{"formula": "HCl/RuSi(110) (CsCl-type, Ru/Si-terminated)", "xc": "optB88-vdW//rev-vdW-DF2", "remark": "the same calculation in rev-vdW-DF2 missed its lab check on binding energies", "harmonic Gibbs free energy of adsorption at 10 Pa and 200 °C [eV]": 0.73, "harmonic Gibbs free energy of adsorption at 10 Pa and 300 °C [eV]": 0.93, "harmonic Gibbs free energy of adsorption at 10 Pa and 400 °C [eV]": 1.12}
{"formula": "amorphous HfO2 film surface with an areal OH density of 6.7/nm²", "case": "reaction C5H7O2* + H* → Hacac at a full inhibitor layer of acetylacetone (enol) (bound by Hacac + OH* → C5H7O2* + H2O; 3.3 per nm²), 1.19 nm² cell", "xc": "r2SCAN+rVV10", "remark": "this method missed its lab check on layers' densities and losses; one patch of a glass that a learned potential made", "energy barrier [eV]": 1.56, "reaction energy before product desorption [eV]": 1.14, "E_rxn, separated final state [eV]": 2.77, "energy cost of desorbing the volatile by-product [eV]": 1.63}
{"formula": "GaAs", "sg": "P63mc", "case": "Holt-type inversion boundary lying in the (10-10) plane, repeated every 31 Å", "xc": "HSE06 on r2SCAN geometries", "remark": "not checked against measurements", "theoretical narrowing of the energy gap Eg [eV]": 0.272, "valence-band offset relative to the perfect crystal (positive when the edge is higher) [eV]": 0.180, "conduction-band-edge shift with respect to the defect-free crystal, ΔE_CBM [eV]": -0.091, "theoretical energy gap Eg of the pristine crystal (no fault) [eV]": 1.351}
{"formula": "the reaction cyclo[C(CCO)CCHCHCH]* → cyclo[C(C)CCHCHCH]* + CO* on Rh(211)", "xc": "harmonic transition-state theory on rev-vdW-DF2", "remark": "this method missed its lab check on barriers", "base-10 logarithm of the forward reaction rate constant in s⁻¹ at 200 °C": 9.3, "base-10 logarithm of the forward reaction rate constant in s⁻¹ at 300 °C": 10.0, "base-10 logarithm of the forward reaction rate constant in s⁻¹ at 400 °C": 10.5, "log10 of the reverse rate constant in s⁻¹ at 300 °C, per site at unit coverages": 3.4}
{"formula": "amorphous InGaZnO4 (cooled at 3 K/ps)", "case": "O atom (bonded to 3 Ga; 2.78 Å from the defect) at an O vacancy holding one H (charge -1; as H on metal; the missing O was bonded to 3 Ga; nearest metals Ga at 1.9 Å, Ga at 2.4 Å, Ga at 2.5 Å, Ga at 2.7 Å and Zn at 3.4 Å)", "xc": "LAK on r2SCAN geometries", "remark": "such values missed their lab check; a learned potential made the glass; it may ionize in a larger cell; metals trap two of the electrons, and in HSE06 such forms are almost never as stable as charge +1", "oxygen-17 quadrupolar coupling C_Q [MHz]": 4.27}
{"formula": "rock salt AlN with Zr on 12.5% of the cation sites and compensating vacancies on 4.17% of the cation sites", "case": "stress-free, one quasi-random Al40Zr6N48 cell", "xc": "PBEsol", "remark": "the same calculation in r2SCAN+rVV10 missed its lab check", "energy difference from the wurtzite phase, E − E_wurtzite [meV per formula unit]": 133.1}
{"formula": "hydroxylated (101) surface of α-cristobalite SiO2, 4.9 OH nm⁻², all single silanols", "case": "reaction O-HfCl3* + H2Se → O-HfCl2(SeH)* + HCl (co-reactant's ligand exchange; following O-H* + HfCl4 → O-HfCl3* + HCl; the grafted Hf is bonded to one O and one OH of the surface), 1.63 nm² cell", "xc": "HSE06-D3(BJ)//r2SCAN+rVV10", "remark": "r2SCAN+rVV10 missed its lab check on barriers; a lower path may exist", "activation barrier from the adsorbed state [eV]": 0.92, "transition-state energy relative to the separated reactants [eV]": 0.41, "reverse activation barrier measured from the adsorbed final state [eV]": 0.22, "max(Ej − Ei) over all states i and later states j of the reaction path, including the desorbed state [eV]": 1.05}
{"formula": "c-BAs", "case": "B vacancy, in its lowest form at each charge", "xc": "DD-r2SCAN", "remark": "the spin is unsure; not checked against measurements", "relaxation volume of the defect with charge -1, electron chemical potential at the VBM [Å^3]": -1.5, "charge-state -1 relaxation volume, Fermi level pinned to the conduction band edge [Å^3]": -0.5, "minimum dE_f/dε over defect orientations for biaxial tensile strain in the (001) plane, q = -1, EF at the VBM [meV/%]": -26, "maximum dE_f/dε over defect orientations for biaxial tensile strain in the (001) plane, q = -1, EF at the VBM [meV/%]": 116, "rate of change of the formation energy with uniaxial-stress tensile strain along [110], q = -1, Fermi energy at the valence band edge, lowest value over orientations [meV/%]": -13, "maximum strain derivative of the defect formation energy over orientations, uniaxial tension along [110], charge state -1, Fermi level at the VBM [meV/%]": 57}
{"formula": "amorphous SiN:H containing 20 at.% hydrogen (modeled as Si44N62H26)", "case": "reaction Si-N + H2O → Si-OH + H-N of one molecule with one Si-N bond, at the bond with the lowest transition state found", "xc": "rev-vdW-DF2 on r2SCAN+rVV10 geometries", "remark": "barely checked against measurements; the glass is a bond-switching model; probably about 0.2 eV too low, to judge by coupled cluster on molecules", "activation energy relative to the molecule's lowest-energy state next to the bond [eV]": 0.71}
{"formula": "Ru(0001) surface with a 1/4 ML p(2×2) oxygen adlayer in hcp hollow sites", "case": "C atom (in C7H9Ru; bonded to H, 2 C and Ru; one of 4 alike) of the adsorbed product of the step Ru(EtCp)2 → Ru(EtCp)* + EtCp*, coverage 0.99 per nm²", "xc": "r2SCAN ΔSCF on r2SCAN+rVV10 geometries", "remark": "its lab check passed, but had no case like this; the product may have lower forms", "EB(C 1s) (EF = 0, calibrated to one experimental line) [eV]": 284.81}
{"formula": "P21/c monoclinic phase of ZrO2 with Gd dopants at 18.8% of cation sites and charge-neutralizing O vacancies at 4.69% of sites", "case": "stress-free, one quasi-random Zr26Gd6O61 cell", "xc": "HSE06", "mean static relative permittivity at constant strain": 18.9, "smallest principal component of the clamped static dielectric tensor": 16.8, "intermediate principal static dielectric constant at constant strain": 19.5, "highest principal static relative permittivity at constant strain": 20.5}
{"formula": "gaseous SiH2F", "case": "name: fluorosilyl radical", "xc": "r2SCAN-D4//ωB97X-D3(BJ)", "remark": "not checked against measurements", "vertical ionization energy [eV]": 9.26, "vertical electron affinity EA_v [eV]": 0.74, "vertical electron detachment energy of the anion [eV]": 1.82}